First-principles data

Crystal, Symmetry, System, Method, Remark, Calculated E_g^dir [eV]
HfMo2O8, P-3m1, -1.2% isotropic strain within the (0001) plane, vdW-DF, doubtful: it relaxed to a cell whose proportions differ from the given one's by over 8%, 3.160
ScGa2N3, Imm2, -, TASK, -, 3.699